Computed values

According to LDA on r2SCAN+rVV10 geometries, a free-standing Hf$_{0.5}$Zr$_{0.5}$O$_2$ slab (parent phase: monoclinic P21/c, orientation: (-111), cation layers: 6) (Hf and Zr in alternate planes, with 2 H2O taken up on each face, doped with 1 Sr for Hf and 1 O vacancy per 44 Å² cell, dopants in the second cation layer at the face with the higher vacuum level before doping) (remark: not checked against measurements) has a doping reaction energy (reactant: rock-salt SrO, by-product: monoclinic HfO$_2$) of 1.218 eV per Sr.